Computed values

| compound | theory | ε_s | measured |
|---|---|---|---|
| t-aluminum trifluoride | DFT (r2SCAN) | 4.7 | AlF3 (R-3c): static permittivity 6 |